Computed values

LDA run on BiGa2O8Sb [Cmmm, no. 65], (100)-oriented surface, d_slab = 9.7 Å finished: electron work function = 7.41 eV
optPBE-vdW run on AcAsAuH [P3m1, no. 156], neutral point defect V_Ac, 32 atoms per supercell, pure elements as reference (remark: doubtful: it includes the strain energy of another functional's geometry) finished: defect formation energy = 5.07 eV
r2SCAN run on HfSc2Zn6Zr3 [I4mm, no. 107] finished: formation enthalpy = -0.33 eV atom⁻¹
HSE06+D3 run on Sc2Se3 [P-3m1, no. 164] finished: theoretical band gap = 2.08 eV; vs measured: Sc2Se3 (Fddd): band gap = 2.13 eV
PBEsol run on Ba2AuS3 [C2/m] finished: lattice parameter a = 6.529 Å, unit-cell parameter b = 15.38 Å, unit cell dimension c = 4.243 Å
AM05 run on Al7Cr [Fm-3m, no. 225], neutral point defect V_Cr, 32-atom host supercell, Al-rich regime (remark: doubtful: it includes the strain energy of another functional's geometry) finished: defect formation energy = 0.43 eV
PBEsol run on ordered SrS0.25Te0.75 [Cmmm, no. 65] finished: volume = 33.7 Å³ per atom
PBEsol+DMFT run on ScFeGa3 [Pm-3m] finished: maximum long-time d-shell magnetic moment in the paramagnetic phase = 0.565 Bohr magnetons, maximum instantaneous local moment of a d shell = 1.839 Bohr magnetons
PBEsol run on Cu3Au-type CrPt3, point defect Sb_Cr, 1 in every 8 substituted finished: density of electronic states g(E) within roughly 0.4 eV on either side of the Fermi level = 1.062 states/eV per atom, near-E_F spin polarization = 57.76 %, maximum spin magnetic moment on a single atom = 2.844 Bohr magnetons
PBEsol run on Ag8Sb [I4/mmm, no. 139], (100)-oriented surface, d_slab = 8.7 Å finished: surface energy γ = 1.04 J/m2
LDA run on Rb2HOBr [P21/m], (010) surface, 8.8 Å film finished: ionisation energy = 4.93 eV
BEEF-vdW run on Au2BiCu2Sn [I4mm, no. 107] finished: density of electronic states g(E) within roughly 0.2 eV on either side of the Fermi level = 0.314 states/eV per atom
r²SCAN+rVV10 run on PdNi2P [Cmcm], (001) surface, 9.7 Å film finished: surface energy γ = 2.37 J/m2
HISS run on AgCo2Cu [I4/mmm, no. 139], (100)-oriented surface, d_slab = 5.3 Å (remark: doubtful: it includes the strain energy of another functional's geometry) finished: surface energy γ = 0.94 J/m2
PBEsol run on Ni5Pt2 [I4/mmm, no. 139] finished: K_0 = 240 GPa
PBEsol run on MgZr2Al [I4/mmm], neutral H interstitial, 32-atom cell finished: density of electronic states g(E) within roughly 0.4 eV on either side of the Fermi level = 0.815 states/eV per atom
vdW-DF2 run on CGaNbTi [P63mc, no. 186], neutral point defect V_Ga, 32-atom supercell finished: density of electronic states g(E) within roughly 0.4 eV on either side of the Fermi level = 0.444 states/eV per atom
PBEsol run on C2Hf4InZn [P-6m2, no. 187] finished: density of electronic states g(E) within roughly 0.2 eV on either side of the Fermi level = 0.548 states/eV per atom, G_H = 74.33 GPa, Hill-averaged Young's modulus = 188.5 GPa, elastic stiffness coefficient c11 = 281.7 GPa, elastic stiffness coefficient c12 = 84.49 GPa, elastic stiffness coefficient c13 = 65.21 GPa
r²SCANh run on Cd11MgS18Se6Zn12 [Cm, no. 8] finished: theoretical max. energy gap near E_F = 1.659 eV, theoretical gap between the highest occupied and lowest unoccupied levels = 1.659 eV
TASK run on HfOZr2 [Pnna, no. 52] finished: density of electronic states g(E) within roughly 0.4 eV on either side of the Fermi level = 0.415 states/eV per atom
rev-vdW-DF2 run on S2Sc3Se2 [C2/m, no. 12], (110)-oriented surface, d_slab = 7.0 Å (remark: doubtful: it includes the strain energy of another functional's geometry) finished: surface energy γ = 0.96 J/m2
GAM run on MgZn2Zr [Fm-3m, no. 225], (110)-oriented surface, d_slab = 20.7 Å finished: electron work function = 4.18 eV
r2SCAN run on Ca2Nb2O7 [C2/m, no. 12], (110)-oriented surface, d_slab = 5.5 Å finished: electron affinity χ = 2.69 eV
vdW-DF3-opt1 run on B2HfNi2 [I4/mmm, no. 139], (100)-oriented surface, d_slab = 10.2 Å finished: density of electronic states g(E) within roughly 0.2 eV on either side of the Fermi level = 0.754 states/eV per atom